Simulation summary

r2SCAN+rVV10 run on CsKTlCl3 in P2_1/m finished: ⟨V_Bader⟩(Cs) = 37.9 Å^3, ⟨V_Bader⟩(K) = 21.8 Å^3, ⟨V_Bader⟩(Tl) = 34.6 Å^3, ⟨V_Bader⟩(Cl) = 36.1 Å^3
r2SCAN meta-GGA run on AgMgScF6 in P-31c finished: ⟨V_Bader⟩(Ag) = 20.4 Å^3, ⟨V_Bader⟩(Mg) = 4.5 Å^3, ⟨V_Bader⟩(Sc) = 8.2 Å^3, ⟨V_Bader⟩(F) = 15.5 Å^3
r2SCAN+rVV10 run on Na3USb3Se8 in R-3m finished: ⟨V_Bader⟩(Na) = 9.7 Å^3, ⟨V_Bader⟩(U) = 20.8 Å^3, ⟨V_Bader⟩(Sb) = 22.0 Å^3, ⟨V_Bader⟩(Se) = 36.2 Å^3
r2SCAN+U run on Rb2Ni(H2P2O7)2·2H2O in P-1 finished: ⟨V_Bader⟩(Rb) = 26.8 Å^3, ⟨V_Bader⟩(Ni) = 8.8 Å^3, ⟨V_Bader⟩(H) = 1.5 Å^3, ⟨V_Bader⟩(P) = 2.9 Å^3, ⟨V_Bader⟩(O) = 17.0 Å^3
r2SCAN+rVV10 run on SrY2Se4 in Cmcm finished: ⟨V_Bader⟩(Sr) = 19.6 Å^3, ⟨V_Bader⟩(Y) = 15.1 Å^3, ⟨V_Bader⟩(Se) = 35.9 Å^3
r2SCAN+U run on SrNp4O12 in C2/m finished: ⟨V_Bader⟩(Sr) = 16.0 Å^3, ⟨V_Bader⟩(Np) = 15.3 Å^3, ⟨V_Bader⟩(O) = 16.5 Å^3
r2SCAN+rVV10 run on La4P2Se in R-3m finished: ⟨V_Bader⟩(La) = 28.8 Å^3, ⟨V_Bader⟩(P) = 32.0 Å^3, ⟨V_Bader⟩(Se) = 33.3 Å^3
r2SCAN+rVV10 run on C14H15BrO in P2_1 finished: ⟨V_Bader⟩(C) = 9.9 Å^3, ⟨V_Bader⟩(H) = 6.6 Å^3, ⟨V_Bader⟩(O) = 17.0 Å^3, ⟨V_Bader⟩(Br) = 35.2 Å^3
r2SCAN+U run on K2MoO2(PO4) in Fmm2 finished: ⟨V_Bader⟩(K) = 18.5 Å^3, ⟨V_Bader⟩(Mo) = 10.4 Å^3, ⟨V_Bader⟩(P) = 2.8 Å^3, ⟨V_Bader⟩(O) = 15.3 Å^3
r2SCAN meta-GGA run on Zr5RhSb3 in P63/mcm finished: ⟨V_Bader⟩(Zr) = 16.0 Å^3, ⟨V_Bader⟩(Rh) = 21.7 Å^3, ⟨V_Bader⟩(Sb) = 29.6 Å^3
r2SCAN meta-GGA run on CrFeIr6 in P-6m2 finished: ⟨V_Bader⟩(Cr) = 8.7 Å^3, ⟨V_Bader⟩(Fe) = 8.9 Å^3, ⟨V_Bader⟩(Ir) = 15.4 Å^3
r2SCAN meta-GGA run on Ti4PtZn3 in Pmma finished: ⟨V_Bader⟩(Ti) = 11.5 Å^3, ⟨V_Bader⟩(Pt) = 24.9 Å^3, ⟨V_Bader⟩(Zn) = 17.3 Å^3
r2SCAN meta-GGA run on Li14MgSi4 in I-42d finished: ⟨V_Bader⟩(Li) = 4.0 Å^3, ⟨V_Bader⟩(Mg) = 8.3 Å^3, ⟨V_Bader⟩(Si) = 59.7 Å^3
r2SCAN+rVV10 run on La4AgSe2S in P2/m finished: ⟨V_Bader⟩(Ag) = 34.7 Å^3, ⟨V_Bader⟩(La) = 23.8 Å^3, ⟨V_Bader⟩(Se) = 32.6 Å^3, ⟨V_Bader⟩(S) = 29.3 Å^3
r2SCAN+rVV10 run on C7H7N3O3 in Pmn2_1 finished: ⟨V_Bader⟩(C) = 10.0 Å^3, ⟨V_Bader⟩(H) = 5.0 Å^3, ⟨V_Bader⟩(O) = 16.0 Å^3, ⟨V_Bader⟩(N) = 12.3 Å^3
r2SCAN+rVV10 run on K2TlPbBr6 in P2_1/c finished: ⟨V_Bader⟩(K) = 22.4 Å^3, ⟨V_Bader⟩(Tl) = 24.9 Å^3, ⟨V_Bader⟩(Pb) = 24.2 Å^3, ⟨V_Bader⟩(Br) = 41.6 Å^3